Computed values

1. VWIr$_{2}$ [Imma, No. 74]: BEEF-vdW density of states N(E) averaged over approximately E$_{F}$ ± 0.4 eV 0.746 states/eV per atom
2. Y$_{2}$Ni$_{4}$ZnAs$_{3}$ [P$\bar{4}$m2, No. 115], neutral v$_\text{Ni}$ center (site 3 of 3), 30-atom simulation cell: r²SCAN+rVV10 density of states N(E) averaged over approximately E$_{F}$ ± 0.4 eV 0.551 states/eV per atom
3. Ti3Se [Pm-3n]: DFT-r2SCAN density of states N(E) averaged over approximately E$_{F}$ ± 0.4 eV 1.235 states/eV per atom
4. Ba$_{4}$Pd$_{4}$Li$_{3}$AgZn$_{4}$ [R3m, No. 160]: DFT-r2SCAN density of states N(E) averaged over approximately E$_{F}$ ± 0.4 eV 0.496 states/eV per atom, E$_{mix}$ (ref. BaPdAgZn and BaPdLiZn, both R3m) -4.751 meV atom⁻¹
5. Ta$_{2}$MoSe$_{4}$Te$_{2}$ [P3m1, No. 156], Sb$_\text{Te}$ center (site 2 of 2), 1 of 8 replaced: r²SCAN+SOC (remark: doubtful: the cells may differ in a second way, such as a distortion that only some of them made, so their differences needn't come from the stated change) density of states N(E) averaged over approximately E$_{F}$ ± 0.4 eV 0.528 states/eV per atom
6. PtNi$_{2}$Te$_{3}$Se$_{2}$S [P1, No. 1]: r²SCAN+rVV10 density of states N(E) averaged over approximately E$_{F}$ ± 0.4 eV 0.428 states/eV per atom, E$_{mix}$ (ref. PtNi$_{2}$Te$_{3}$Se$_{3}$ and PtNi$_{2}$Te$_{3}$S$_{3}$, both R3) 1.267 meV atom⁻¹
7. AgNi$_{5}$Te$_{8}$ [I$\bar{4}$m2, No. 119], neutral Ag$_\text{Te}$ center (next to 4 Ni), 28-atom simulation cell: r²SCAN+SOC density of states N(E) averaged over approximately E$_{F}$ ± 0.4 eV 0.560 states/eV per atom
8. NiAg$_{3}$Al [Cm, No. 8]: DFT (LDA) density of states N(E) averaged over approximately E$_{F}$ ± 0.4 eV 0.708 states/eV per atom